DFT results

Formula & System & Theory & Remark & Result \\
\hline
isolated neutral Ne–Si atom pair & lowest state found, impact parameter b = 0, vs. E_cm & scalar-relativistic LDA & not checked against measurements & distance of closest approach (at 1000 eV) 0.3408 Å; distance of closest approach (at 3000 eV) 0.2083 Å \\
isolated neutral Ti–Cr atom pair & lowest state found, impact parameter b = 0, vs. E_cm & scalar-relativistic r2SCAN & not checked against measurements & distance of closest approach (at 300 eV) 0.690 Å; distance of closest approach (at 1000 eV) 0.4999 Å; distance of closest approach (at 3000 eV) 0.3343 Å \\
isolated neutral N–Sn atom pair & lowest state found, impact parameter b = 0, vs. E_cm & scalar-relativistic r2SCAN & not checked against measurements & distance of closest approach (at 1000 eV) 0.4486 Å; distance of closest approach (at 3000 eV) 0.2871 Å \\
isolated neutral Y–I atom pair & lowest state found, impact parameter b = 0, vs. E_cm & scalar-relativistic CCSD(T) & not checked against measurements & distance of closest approach (at 1 eV) 2.099 Å; distance of closest approach (at 3 eV) 2.021 Å; distance of closest approach (at 10 eV) 1.844 Å; distance of closest approach (at 30 eV) 1.599 Å; distance of closest approach (at 300 eV) 0.967 Å; distance of closest approach (at 1000 eV) 0.705 Å \\
isolated neutral C–Na atom pair & lowest state found, impact parameter b = 0, vs. E_cm & scalar-relativistic r2SCAN & not checked against measurements & distance of closest approach (at 1000 eV) 0.258 Å; distance of closest approach (at 3000 eV) 0.1402 Å \\
isolated neutral P–Lu atom pair & lowest state found, impact parameter b = 0, vs. E_cm & scalar-relativistic PBE0 & not checked against measurements & distance of closest approach (at 1 eV) 1.803 Å; distance of closest approach (at 3 eV) 1.721 Å; distance of closest approach (at 10 eV) 1.545 Å; distance of closest approach (at 30 eV) 1.306 Å; distance of closest approach (at 100 eV) 1.039 Å; distance of closest approach (at 300 eV) 0.798 Å \\
an isolated pair of neutral Ar and Te atoms & lowest electronic state found, head-on collision, by centre-of-mass energy & scalar-relativistic CCSD(T) & not checked against measurements & distance of closest approach (at 1 eV) 2.596 Å; distance of closest approach (at 3 eV) 2.086 Å; distance of closest approach (at 10 eV) 1.741 Å; distance of closest approach (at 30 eV) 1.457 Å; distance of closest approach (at 100 eV) 1.144 Å; distance of closest approach (at 300 eV) 0.854 Å \\
isolated neutral Br–Ru atom pair & lowest state found, impact parameter b = 0, vs. E_cm & scalar-relativistic CCSD(T) & not checked against measurements & distance of closest approach (at 1 eV) 1.808 Å; distance of closest approach (at 3 eV) 1.734 Å; distance of closest approach (at 10 eV) 1.584 Å; distance of closest approach (at 30 eV) 1.379 Å; distance of closest approach (at 100 eV) 1.125 Å; distance of closest approach (at 300 eV) 0.890 Å \\
an isolated pair of neutral F and V atoms & lowest electronic state found, head-on collision, by centre-of-mass energy & scalar-relativistic MP2 & not checked against measurements & distance of closest approach (at 1 eV) 1.294 Å; distance of closest approach (at 3 eV) 1.248 Å; distance of closest approach (at 10 eV) 1.141 Å; distance of closest approach (at 30 eV) 0.978 Å; distance of closest approach (at 100 eV) 0.752 Å; distance of closest approach (at 300 eV) 0.567 Å \\
an isolated pair of neutral Ge and Sn atoms & lowest electronic state found, head-on collision, by centre-of-mass energy & scalar-relativistic PBE0 & not checked against measurements & distance of closest approach (at 1000 eV) 0.647 Å; distance of closest approach (at 3000 eV) 0.4625 Å \\
isolated neutral Ca–Ru atom pair & lowest state found, impact parameter b = 0, vs. E_cm & scalar-relativistic ωB97M-V & not checked against measurements & distance of closest approach (at 1000 eV) 0.577 Å; distance of closest approach (at 3000 eV) 0.3953 Å \\
an isolated pair of neutral Tc and Ta atoms & lowest electronic state found, head-on collision, by centre-of-mass energy & scalar-relativistic ωB97M-V & not checked against measurements; lacks spin-orbit coupling, which matters here & distance of closest approach (at 1 eV) 1.641 Å; distance of closest approach (at 3 eV) 1.596 Å; distance of closest approach (at 10 eV) 1.496 Å; distance of closest approach (at 30 eV) 1.349 Å; distance of closest approach (at 100 eV) 1.140 Å \\